Q: What does optB88-vdW//rev-vdW-DF2 give for c-CH(SiH$_{3}$)CHCHCHCH adsorbed on HfSi(210) with Si termination (cell axes b < c < a) (remark: the same calculation in rev-vdW-DF2 missed its lab check)?
A: The surface binding energy of the adsorbate, E$_{b}$ (negative if bound) is -1.88 eV and the formation energy referenced to gas-phase SiH$_{4}$, CH$_{4}$ and H$_{2}$ is 4.09 eV.

Task: estimate the RPBE//rev-vdW-DF2 result for ScCp3 adsorbed on Al/Sc-terminated Al3Sc(111) precovered with 3.4 C2H5 per nm² (2.03 nm² cell) (remark: the same calculation in rev-vdW-DF2 missed its lab check on clean surfaces; the layer rearranges into a higher form than its reference, and a lower one may exist).
Answer: surface binding energy of the adsorbate, E$_{b}$ (negative if bound) 0.80 eV and change in adsorption energy relative to the clean surface (positive = weaker binding) 1.02 eV

Task: estimate the ωB97M-V//r²SCAN+rVV10 result for BCl$_{3}$ on clean, adsorbate-free zinc-blende ZnS(110) (non-dissociative adsorption, θ = 0.82 nm⁻²) (remark: the same calculation in r2SCAN+rVV10 missed its lab check).
Answer: adsorption energy, negative when adsorption is favourable -0.98 eV

Task: estimate the RPBE//rev-vdW-DF2 result for Al(CH3CH(CH2)CH3)2(Me-amd) adsorbed on Al/Cu-terminated η2-CuAl(001) (axes b < c < a) (Me-amd: N,N'-dimethylacetamidinate) (remark: the same calculation in rev-vdW-DF2 missed its lab check; some starts fell apart, so it may be short-lived).
Answer: surface binding energy of the adsorbate, E$_{b}$ (negative if bound) 0.16 eV and formation energy ΔE$_{f}$ with respect to solid aluminum and gaseous CH$_{4}$, NH$_{3}$ and H$_{2}$ 10.99 eV

Task: estimate the optB88-vdW//rev-vdW-DF2 result for CO-precovered Ru(0001) (9.8 CO per nm²) with adsorbed O$_{3}$ (A = 1.02 nm²) (remark: the same calculation in rev-vdW-DF2 missed its lab check on clean surfaces; an adsorbed state may be short-lived; it may split as it lands).
Answer: surface binding energy of the adsorbate, E$_{b}$ (negative if bound) -3.08 eV

Q: What does RPBE//rev-vdW-DF2 give for SiH$_{2}$I$_{2}$ on MnP-type RhSi(011) (axes b < a < c), Si termination, precovered with 15.2 F per nm² (A = 1.58 nm²) (remark: the same calculation in rev-vdW-DF2 missed its lab check on clean surfaces; the surface itself rearranges; the layer rearranges into a lower form than its reference; an adsorbed state may be short-lived; the layer has a lower arrangement that the search missed; may include a further rebuilding of the surface; the layer is metastable)?
A: The surface binding energy of the adsorbate, E$_{b}$ (negative if bound) is 0.16 eV.

Task: estimate the rev-vdW-DF2//r²SCAN+rVV10 result for NH$_{2}$ adsorbed on the clean β-Si$_{3}$N$_{4}$(10$\bar{1}$0) surface (non-dissociative adsorption, θ = 0.76 nm⁻²) (remark: not checked against measurements; a bond of the surface opens).
Answer: adsorption energy, negative when adsorption is favourable -4.79 eV

Task: estimate the r²SCAN+rVV10//rev-vdW-DF2 result for Co(acac)2 adsorbed on Si-terminated CoSi2(111) precovered with 4.7 I per nm² (1.49 nm² cell, acac: acetylacetonate) (remark: the same calculation in rev-vdW-DF2 missed its lab check on clean surfaces; may be bound too weakly, as this method favours another spin).
Answer: surface binding energy of the adsorbate, E$_{b}$ (negative if bound) -0.82 eV

Task: estimate the r²SCAN+rVV10//rev-vdW-DF2 result for Ni(Me-amd)2 adsorbed on Ni/Si-terminated NiSi(111) precovered with 7.8 Ni per nm² (1.54 nm² cell, Me-amd: N,N'-dimethylacetamidinate) (remark: the same calculation in rev-vdW-DF2 missed its lab check on clean surfaces; the surface itself rearranges).
Answer: surface binding energy of the adsorbate, E$_{b}$ (negative if bound) -4.92 eV and change in adsorption energy relative to the clean surface (positive = weaker binding) 0.42 eV

Task: estimate the RPBE//rev-vdW-DF2 result for SiH$_{4}$/Si-terminated Mo$_{3}$Si(110) with an I precoverage of 6.7 nm⁻² (A = 1.35 nm²) (remark: the same calculation in rev-vdW-DF2 missed its lab check on clean surfaces; an adsorbed state may be short-lived).
Answer: surface binding energy of the adsorbate, E$_{b}$ (negative if bound) 0.09 eV

Task: estimate the HSE06-D3//r²SCAN+rVV10 result for C$_{2}$H$_{6}$ on clean monoclinic HfO$_{2}$(001) (non-dissociative adsorption, θ = 0.95 nm⁻²) (remark: the surface is metastable, as it has a lower form).
Answer: adsorption energy, negative when adsorption is favourable -0.39 eV

Q: What does r²SCAN+rVV10 give for NH$_{2}$ adsorbed on Cl-terminated Ge(111), with one Cl on each top Ge atom (non-dissociative adsorption, θ = 0.80 nm⁻²) (remark: not checked against measurements; distant slab atoms move, so it may depend on the cell's size)?
A: The adsorption energy, negative when adsorption is favourable is -0.97 eV.